Computed values

- ZrWSe4 [P4/mmm]: PBE density of states within about 0.2 eV of the Fermi energy 0.936 states/eV per atom
- CaSbCl [Fmmm], on the lattice of CaSbBr: LDA density of states within about 0.2 eV of the Fermi energy 0.168 states/eV per atom
- Ag3Cu3Sn2 [Pmm2]: PBE density of states within about 0.2 eV of the Fermi energy 0.282 states/eV per atom
- Ga4Sb3P [P-43m, no. 215]: r2SCAN+SOC (remark: doubtful) density of states within about 0.2 eV of the Fermi energy 0.012 states/eV per atom
- Ga2Al2N3Sb [Pm, no. 6], (001) in-plane biaxial strain of -1.5%: LDA density of states within about 0.2 eV of the Fermi energy 0.092 states/eV per atom, energy relative to the unstrained structure 5.315 meV/atom, mean in-plane stress σ_∥ (positive = tensile) -4.082 GPa
- Fe3NiP4 [Pm, no. 6]: LDA density of states within about 0.2 eV of the Fermi energy 0.372 states/eV per atom
- Li3Ge2 [P4/mbm]: PBE (remark: doubtful) density of states within about 0.2 eV of the Fermi energy 0.218 states/eV per atom
- TaS2, sheet: PBEsol density of states within about 0.2 eV of the Fermi energy 0.734 states/eV per atom
- SrLaCuO4 [I4mm]: r2SCAN density of states within about 0.2 eV of the Fermi energy 0.260 states/eV per atom
- Cr2NF [R-3m, no. 166]: PBE (remark: doubtful) density of states within about 0.2 eV of the Fermi energy 0.891 states/eV per atom, mean carrier speed at the Fermi energy 2.159 10⁵ m/s
- In2AlP2Sb [P3m1, no. 156]: SCAN (remark: doubtful) density of states within about 0.2 eV of the Fermi energy 0.020 states/eV per atom
- Pd2InAs [Pmn2_1, no. 31]: PBEsol density of states within about 0.2 eV of the Fermi energy 0.280 states/eV per atom